Computed values

At the HSE06 without spin-orbit coupling, at 300 K level, tetragonal Ra<sub>2</sub>HfO<sub>4</sub> [I4/mmm] (carriers: holes) shows a m*<sub>DOS</sub>,h (HSE06, w/o SOC) of 3.40 m₀.